| Compound | System | Theory | Change in the pre-reaction adsorption energy on including ZPE [eV] | ZPE correction to the reaction energy, separated reactants → separated products [eV] |
|---|---|---|---|---|
| alpha-cristobalite SiO2 (101) surface, single silanol coverage 4.9 /nm² | reaction O-Hf(C5H5)2Me* + H2O → O-Hf(C5H5)2(OH)* + CH4 (co-reactant's ligand exchange; following O-H* + HfCp2Me2 → O-Hf(C5H5)2Me* + CH4; the grafted Hf is bonded to one O of the surface), 1.63 nm² simulation cell | r²SCAN+rVV10 | 0.13 | 0.04 |